Computed values

According to harmonic transition-state theory on RPBE//rev-vdW-DF2, the reaction C6H6* → cyclo[CCHCHCHCHCH]* + H* on N/Ti-terminated TiN(100) (remark: the reactant is unbound in this method, so this means little) has a log₁₀ of the forward rate constant kf (s⁻¹) at 200 °C of -0.1, a log₁₀ of the forward rate constant kf (s⁻¹) at 300 °C of 2.1 and a log₁₀ of the forward rate constant kf (s⁻¹) at 400 °C of 3.6.
At the harmonic transition-state theory on optB88-vdW//rev-vdW-DF2 level, the reaction NbBr₅* + SiH₃* → NbBr₄* + SiH₃Br* on the Si-terminated NbSi₂(101̄2) surface (remark: the same calculation in rev-vdW-DF2 missed its lab check on barriers; the surface itself rearranges; the barrier may be too low, as DFT didn't follow the whole path) shows a 200 °C forward rate constant per site at unit coverages, log10(k/s⁻¹) of 2.1, a 300 °C forward rate constant per site at unit coverages, log10(k/s⁻¹) of 4.0, a 400 °C forward rate constant per site at unit coverages, log10(k/s⁻¹) of 5.3 and a log₁₀(k_−1/s⁻¹), reverse step, per site with θ = 1 for each reacting adsorbate, T = 300 °C of 2.6.
According to harmonic transition-state theory on r2SCAN+rVV10//rev-vdW-DF2, the reaction HI* → H* + I* on Ru/Si-terminated CsCl-type RuSi(110) (remark: the same calculation in rev-vdW-DF2 missed its lab check on barriers; the saddle is mainly another motion than the bond's breaking) has a log₁₀ of the forward rate constant kf (s⁻¹) at 200 °C of 11.8, a log₁₀ of the forward rate constant kf (s⁻¹) at 300 °C of 11.9, a log₁₀ of the forward rate constant kf (s⁻¹) at 400 °C of 12.0, a log₁₀(k_−1/s⁻¹), reverse step, per site with θ = 1 for each reacting adsorbate, T = 300 °C of 0.7 and a reactive sticking coefficient at 300 °C (log10) of 0.0.
At the harmonic transition-state theory on RPBE//rev-vdW-DF2 level, B–F bond scission of BF* to B* + F* over Rh(211) shows a log₁₀ of the forward rate constant kf (s⁻¹) at 200 °C of -4.8, a log₁₀ of the forward rate constant kf (s⁻¹) at 300 °C of -1.7, a log₁₀ of the forward rate constant kf (s⁻¹) at 400 °C of 0.5 and a log₁₀(k_−1/s⁻¹), reverse step, per site with θ = 1 for each reacting adsorbate, T = 300 °C of 5.6.
At the harmonic transition-state theory on optB88-vdW//rev-vdW-DF2 level, c-[C(C(CH₂)(CH₃))CH(O)CHC(CH₂)CHCH]* + O* → c-[C(C(CH₂)₂)CH(O)CHC(CH₂)CHCH]* + OH* on Ru(0001) (remark: the same calculation in rev-vdW-DF2 missed its lab check on barriers) shows a 200 °C forward rate constant per site at unit coverages, log10(k/s⁻¹) of 1.6, a 300 °C forward rate constant per site at unit coverages, log10(k/s⁻¹) of 3.6, a 400 °C forward rate constant per site at unit coverages, log10(k/s⁻¹) of 5.0 and a log₁₀(k_−1/s⁻¹), reverse step, per site with θ = 1 for each reacting adsorbate, T = 300 °C of 4.2.
At the harmonic transition-state theory on rev-vdW-DF2 level, the surface reaction TiF₄(ads) + H(ads) → TiF₃(ads) + HF(ads) on Si-terminated C49 TiSi₂(021) (a < c < b setting) (remark: this method missed its lab check on barriers; only an estimate, as no saddle converged) shows a 200 °C forward rate constant per site at unit coverages, log10(k/s⁻¹) of -5.7, a 300 °C forward rate constant per site at unit coverages, log10(k/s⁻¹) of -2.4 and a 400 °C forward rate constant per site at unit coverages, log10(k/s⁻¹) of -0.1.
At the harmonic transition-state theory on optB88-vdW//rev-vdW-DF2 level, *HCHO → *HCO + *H over Mo(110) (remark: the same calculation in rev-vdW-DF2 missed its lab check on barriers) shows a log₁₀ of the forward rate constant kf (s⁻¹) at 200 °C of 9.6, a log₁₀ of the forward rate constant kf (s⁻¹) at 300 °C of 10.3, a log₁₀ of the forward rate constant kf (s⁻¹) at 400 °C of 10.7, a log₁₀(k_−1/s⁻¹), reverse step, per site with θ = 1 for each reacting adsorbate, T = 300 °C of 5.4 and a reactive sticking coefficient at 300 °C (log10) of 0.0.
According to harmonic transition-state theory on r2SCAN+rVV10//rev-vdW-DF2, the MoSi₂(101̄1) surface reaction CHNH* → CNH* + H* (hexagonal crystal structure, Si-terminated slab) (remark: the same calculation in rev-vdW-DF2 missed its lab check on barriers) has a log₁₀ of the forward rate constant kf (s⁻¹) at 200 °C of -0.7, a log₁₀ of the forward rate constant kf (s⁻¹) at 300 °C of 1.8, a log₁₀ of the forward rate constant kf (s⁻¹) at 400 °C of 3.5 and a log₁₀(k_−1/s⁻¹), reverse step, per site with θ = 1 for each reacting adsorbate, T = 300 °C of 3.3.